GGA-PBEsol predicts that Al (No. 63) (remark: doubtful: it includes the strain energy of another functional's geometry) has an E − E_fcc of 89.76 meV/atom.
MEAM (force field) gives Ir (No. 227) an E − E_fcc of 1201 meV/atom.